Calculated properties

Within HSE06 on r2SCAN+rVV10 geometries, Be/Hf co-substituted AlN in the layered hexagonal phase, kept flat, with cation-site fractions of 4.17% and 4.17%, respectively (fully relaxed, single Al₄₄Be₂Hf₂N₄₈ SQS) (remark: this method missed its lab check) is found to have a calculated band gap (counting any defect levels) of 4.3 eV.
Within r2SCAN+rVV10, a 5-layer stack of MoS2 in AbA BcB CbC BaB AcA stacking (sites labeled bottom to top, uppercase for anions and lowercase for cations) (remark: not checked against measurements) is found to have a calculated band gap of 1.1 eV.
layered hexagonal (held flat) AlN with In on 8.33% of the cation sites, with the dopants confined to every second basal plane (stress-free, Al44In4N48 cell) was studied in DFT (r2SCAN) (remark: the same calculation in HSE06 missed its lab check), where its calculated band gap (counting any defect levels) equals 3.3 eV.
Within r2SCAN+rVV10, tetragonal (P42/nmc) HfO₂ co-doped with Y on 6.25% and Sc on 6.25% of the cation sites, with compensating vacancies on 3.12% of the O sites (fully relaxed, single Hf₂₈Y₂Sc₂O₆₂ SQS) (remark: not checked against measurements; the tetragonal cell is distorted, and is tetragonal only on average) is found to have a calculated band gap (counting any defect levels) of 4.7 eV.
t-phase Hf₀.₅Zr₀.₅O₂ (space group P42/nmc) with 12.5 cation% Sn (fully relaxed, single Hf₁₄Zr₁₄Sn₄O₆₄ SQS) was studied in r2SCAN+rVV10 (remark: not checked against measurements), where its calculated band gap (counting any defect levels) equals 4.4 eV.
(In, Ta) co-doped rutile TiO₂ with 4 In and 4 Ta on Ti sites in 8 formula units (energetically most favorable arrangement found, stress-free cell (P-421m)) was studied in DD-PBE0 on r2SCAN+rVV10 geometries (remark: not checked against measurements), where its calculated band gap equals 4.4 eV.
the head-to-tail 90° domain boundary parallel to (011) in orthorhombic Hf₀.₅Zr₀.₅O₂ (space group Pca21) (a twin that exchanges b and c, by the operation (-a,c,b), cations ordered in planes that alternate along a) was studied in HSE06 on r2SCAN+rVV10 geometries (remark: not checked against measurements), where its calculated band gap (of a single domain, on the supercell's k-mesh) equals 5.7 eV, its calculated band gap (with the walls, on the supercell's k-mesh) equals 5.3 eV, its valence band edge relative to a single domain's equals 0.11 eV, its conduction band edge relative to a single domain's equals -0.32 eV and its size of the potential step across the wall equals 0.38 eV.
Y-doped zinc-blende Al₀.₈₃Sc₀.₁₇N (2.08% of cations replaced) (fully relaxed, single Al₃₉Sc₈YN₄₈ SQS) was studied in DFT (r2SCAN) (remark: the same calculation in HSE06 missed its lab check), where its calculated band gap (counting any defect levels) equals 3.3 eV.
the antipolar Pbca phase of Hf₀.₅Zr₀.₅O₂ with 6.25% of the cations replaced by La, another 3.12% by Ti and 1.56% of the O atoms removed for charge compensation (fully relaxed, single Zr₁₅Hf₁₄La₂TiO₆₃ SQS) was studied in DFT (r2SCAN) (remark: not checked against measurements), where its calculated band gap (counting any defect levels) equals 3.5 eV.
Within HSE06 on r2SCAN+rVV10 geometries, t-phase HfO₂ (space group P42/nmc) with 6.25 cation% Ce (on a (001) polar-phase template at +2% epitaxial strain, in its own energetically favored orientation, one Hf₃₀Ce₂O₆₄ quasirandom configuration) (remark: not checked against measurements; the tetragonal cell is distorted, and is tetragonal only on average) is found to have a calculated band gap (counting any defect levels) of 4.2 eV.
Within HSE06 on r2SCAN+rVV10 geometries, wurtzite AlN with In on 25% of the cation sites (stress-free, one quasi-random Al36In12N48 cell) (remark: this method missed its lab check) is found to have a calculated band gap (counting any defect levels) of 3.7 eV.
Within hybrid DFT (HSE06), monoclinic ZrO₂ (P21/c) with uncompensated O vacancies on 4.69% of O sites (Zr₃₂O₆₁ supercell, zero stress) (remark: not checked against measurements) is found to have a calculated band gap (counting any defect levels) of 1.5 eV.